DFT results

| Crystal | Theory | Remark | log K at 25 °C |
|---|---|---|---|
| equilibrium in water between reactants [MoOCl(OH)3(H2O)]⁻ + Cl⁻ + H⁺ and products [MoOCl2(OH)2(H2O)]⁻ + H2O | LC-ωPBE-D3(BJ)/SMD//B3LYP-D4 with no outer waters and a literature proton hydration energy | not checked against measurements, and ωB97M-V/SMD's mean absolute error on binding constants is 8.1 log units | 10.8 |